Computed values

Task: estimate the MACE-MPA-0+D3(BJ) (machine-learned potential) result for ScGaAlN3 (P3m1) (remark: without LO-TO splitting).
Answer: highest zone-center phonon frequency 689 cm⁻¹

Task: estimate the r2SCAN+D4 result for Mg$_4$RbSb$_3$ (#123) (+0.5% uniaxial strain along [001]).
Answer: mean electron effective mass 0.37 electron masses

Task: estimate the PBEsol result for Ag$_4$Co$_2$NbTa (#115) (remark: doubtful: the cell is unstable against strain in DFT).
Answer: elastic constant C11 156.8 GPa, elastic constant C12 230.1 GPa, elastic constant C13 163.2 GPa, elastic constant C33 247.4 GPa and elastic constant C44 76.62 GPa

Q: What does LAK give for Ni$_2$ZrP$_2$ (#139)?
A: The reflectance at 589 nm is 52.29 %, the refractive index at 589 nm is 3.028, the extinction coefficient at 589 nm is 3.027, the refractive index at 193 nm is 2.028 and the extinction coefficient at 193 nm is 2.192.

Q: What does r2SCAN+D3(BJ) give for In$_2$PtGeO$_6$ (#146) (+1.2% uniaxial strain along [0001])?
A: The volume is 12 Å³ per atom.

Q: What does r2SCAN give for cristobalite-type GeO$_2$ (#92) (+1.2% shear strain between [100] and [001])?
A: The hole mass (harmonic mean over directions) is 2.642 m_e, the energy relative to the unstrained cell is 0.303 meV/atom and the shear stress is 0.526 GPa.

Task: estimate the LDA (VWN) result for Al$_2$Pt$_3$Ni$_2$Nb (#156).
Answer: density of states within about 0.2 eV of the Fermi level 0.532 states/eV per atom

As measured, InNaS2 (R-3m) has a band gap of 2.3 eV.
Q: What does LDA give for InNaS$_2$ (#166)?
A: The calculated band gap is 1.7 eV.